Computed values

formula & space group & case & functional & remark & result \\
\hline
cubic zirconium nitride ZrN & Fm-3m & substitutional C on the N site at the coherent (111) twin boundary with the mirror plane on the cation layer & r2SCAN & not checked against measurements; the reference site may not be converged & E_seg at the site nearest the fault plane, negative for binding 0.083 eV; minimum segregation energy among sites near the fault, negative if attractive -0.038 eV; Δγ per 1% of sites (dilute random solution estimate) 3.0 mJ/m² \\
single F_Al defect 2.9 Å beneath the Al-terminated NiAl(100) surface & - & structural relaxation displaces fluorine from the site & RPBE on rescaled rev-vdW-DF2 geometries & the same calculation in rev-vdW-DF2 missed its lab check on pure metals & E_segr from a like site at 5.7 Å depth to this site (negative if exothermic) -0.98 eV \\
one S atom filling a single Si vacancy 0.4 Å beneath the Sc-terminated (010) facet of ScSi & - & unit-cell axes c < a < b, S not retained on the lattice site & rev-vdW-DF2 & this method missed its lab check on pure metals; reference state: run without spin, though it may be magnetic & E_segr from a like site at 5.4 Å depth to this site (negative if exothermic) -1.17 eV \\
cubic Ta & Im-3m & Zr substituting for Ta at the unstable stacking fault for 1/2[1-11] slip on (110) & PBEsol on r²SCAN geometries & not checked against measurements & E_seg at the site nearest the fault plane, negative for binding -0.269 eV \\
CoSi(100) slab with one Pd atom substituted at the Co site 0.1 Å below its Co/Si-terminated surface & - & - & r²SCAN+rVV10 on rescaled rev-vdW-DF2 geometries & the same calculation in rev-vdW-DF2 missed its lab check on pure metals; the slab may have a lower magnetic state & E_segr from a like site at 4.3 Å depth to this site (negative if exothermic) -1.47 eV \\
single As-for-Ti substitution 1.3 Å deep in the Si-terminated C49-TiSi2(021) slab & - & a < c < b setting, As displaced off-site & r²SCAN+rVV10 on rescaled rev-vdW-DF2 geometries & the same calculation in rev-vdW-DF2 missed its lab check on pure metals; the real surface would probably be partly covered by its own adatoms; metastable, as the impurity lies lower away from the site; reference state: metastable, as a structure with a displaced host atom lies lower & E_segr from a like site at 4.5 Å depth to this site (negative if exothermic) -2.19 eV \\
InAs & F-43m & Fe on In's site at the intrinsic stacking fault on (111), charge 0 & PBEsol on rescaled r²SCAN geometries (VASP) & not checked against measurements & E_seg at the site nearest the fault plane, negative for binding -0.012 eV; minimum segregation energy among sites near the fault, negative if attractive -0.016 eV \\
cubic BAs & F-43m & zirconium on a boron site at a coherent twin boundary (CTB) on (111), ortho-twin, in the +1 charge state & PBEsol on rescaled r²SCAN geometries (VASP) & not checked against measurements; uncertain by about 0.005 eV from the potential step across the fault & dopant segregation energy at the site closest to the fault plane, taken from the side of the polar fault with the lower dopant energy, negative values meaning segregation is favored 0.229 eV; minimum segregation energy over sites near the planar fault, for the side of the polar fault on which the defect has the lower energy, negative if bound to the fault -0.037 eV \\